compound	space group	method	3d-projected electron count per Cu site in the occupied bands	barycentre of the filled part of the Cu 3d band referenced to the Fermi energy [eV]	4s-projected electron count per Ga site in the occupied bands	barycentre of the filled part of the Ga 4s band referenced to the Fermi energy [eV]	4p-projected electron count per Ga site in the occupied bands	barycentre of the filled part of the Ga 4p band referenced to the Fermi energy [eV]
Cu$_9$GaAl$_2$	P4/mmm	r2SCAN	9.7	-3.50	1.4	-7.20	2.8	-4.09